Simulation summary

monoclinic Ba2SnF8 (C2/m, monoclinic); r2SCAN+D3(BJ)-ATM; static relative permittivity 6.4
trigonal RbLiZrF6 (P312, trigonal); r2SCAN; static relative permittivity 5.8
rhombohedral BeMg2Zn2Te5 (R3m, rhombohedral), +1.2% uniaxial strain parallel to [1-100]; r2SCAN; static relative permittivity 9.1
Be2Cd2STe3 (Pmm2); PBEsol (remark: doubtful); static relative permittivity 11.3